Calculated properties

Within rev-vdW-DF2//r2SCAN+rVV10, the etch reaction NiCl2(s) + 2 SMe2(g) → NiCl2(SMe2)2(g) of NiCl2 (bulk) (R-3m) (remark: only r2SCAN+rVV10 has a lab check's verdict; another spin state is close in energy) is found to have a ΔE_overall per atom removed of 0.02 eV.

the aqueous reaction H3PO4 + Zn(OH)(OIn(OH)2(H2O))(H2O)2 → P(O)(OH)2(OIn(OH)2(H2O)) + Zn(OH)2(H2O)2 (undissociated molecules at 1 mol/L in pure water, no explicit solvent) was studied in PBE0-D3(BJ)/SMD//B3LYP-D4 (remark: checked against only a few measurements), where its ΔG_rxn at 25 °C equals 18.5 kJ mol⁻¹.